Simulation summary

Task: estimate the ωB97M-V//ωB97X-D3(BJ) result for ZrCl3(OH2)⁻ formation by gas-phase elimination of atomic Cl from ZrCl4(OH2)⁻ (remark: not checked against measurements; a ground state's spin is unsure).
Answer: energy of dissociation at 0 K 5.14 eV

Q: What does PBE0-D3(BJ)/SMD//B3LYP-D4 give for the aqueous cleavage of the Si-O bond of Si(CH3)3-OSiH3 (a cluster model of a low-k organosilicate) by acetic acid (associative pathway, 3 additional explicit waters, etchant concentration 1 mol/L) (remark: this method missed its lab check; the change with temperature is unreliable)?
A: The log10(k_Eyring/s⁻¹) per bond at 80 °C with 1 mol/L etchant is -6.3.

Task: estimate the ωB97M-V//ωB97X-D3(BJ) result for CH3CO⁻(g) → CO(g) + CH3⁻(g) (parent molecule: acetyl radical) (remark: not checked against measurements).
Answer: energy of dissociation at 0 K 0.79 eV

Q: What does ωB97M-V//PBE0-D3(BJ) give for the gas-phase reaction Ba(OEt)2 → Ba(OH)(OEt) + C2H4 (remark: not checked against measurements)?
A: The enthalpy change of the reaction at 298 K is 55.5 kJ mol⁻¹, the reaction Gibbs energy, Δ_rG, at T = 298 K and p = 1 bar is 8 kJ mol⁻¹, the reaction Gibbs energy, Δ_rG, at T = 500 K and p = 1 bar is -27 kJ mol⁻¹ and the reaction Gibbs energy, Δ_rG, at T = 700 K and p = 1 bar is -62 kJ mol⁻¹.

Task: estimate the harmonic transition-state theory on RPBE//rev-vdW-DF2 result for the surface reaction CH3C(CH3)NH_ads → CH3C(CH3)N_ads + H_ads on single-crystal Mo(111).
Answer: log10(k_1/s⁻¹), forward step, T = 200 °C 4.6, log10(k_1/s⁻¹), forward step, T = 300 °C 6.1, log10(k_1/s⁻¹), forward step, T = 400 °C 7.2, common logarithm of the rate constant of the back reaction in s⁻¹ per site, at 300 °C and unit coverages 1.6 and log10 γ at 300 °C, γ = reaction probability per gas-surface collision -4.7

Q: What does r²SCAN + Boltzmann transport (3- and 4-phonon and isotope scattering) give for zinc-blende ZnTe (remark: well above measurements, though those samples conduct poorly)?
A: The 200 K lattice thermal conductivity is 29.3 W m⁻¹ K⁻¹, the 300 K lattice thermal conductivity is 18.1 W m⁻¹ K⁻¹, the 400 K lattice thermal conductivity is 12.7 W m⁻¹ K⁻¹ and the 600 K lattice thermal conductivity is 7.59 W m⁻¹ K⁻¹.
Experiment gives ZnTe (F-43m) a thermal conductivity of 0.18 W/(cm K), or 18 W/(m K) (300 K, lattice part).

Task: estimate the r2SCAN result for hydrogen interstitial (H_i) in amorphous Ga-Zn oxide with Ga:Zn = 1:5 (-1 charge, hydroxyl H on an O linked to Zn at 1.95, 2.06, 2.17 Å, next O at 1.73 Å from H) (remark: a learned potential made the glass; this method's wavenumbers just missed their lab check).
Answer: harmonic O-H stretching frequency 3018 1/cm, O–H bond length 1.000 angstrom and q_Bader(H) 0.61 e

Task: estimate the transition-state theory on HSE06-D3(BJ)//r²SCAN+rVV10 result for the reaction O-H* + MoOCl4 → O-MoOCl3* + HCl at a full inhibitor layer of ethanol (bound by EtOH + OH* → C2H5O* + H2O; 5.4 per nm²) on amorphous Al2O3 with 7.2 OH per nm² (1.11 nm² cell, gas at 10 Pa) (remark: not checked against measurements; an unconfirmed saddle; one patch of a glass that a learned potential made; the separated products may be too high; the slab has a lower form; with estimated vibrations).
Answer: log10 of the net rate per site in s⁻¹ at 250 °C, for this reaction in the absence of competing ones 0.6, log10 of the net rate per site in s⁻¹ at 400 °C, for this reaction in the absence of competing ones 0.5 and log10 of the net rate per site in s⁻¹ at 550 °C, for this reaction in the absence of competing ones 0.4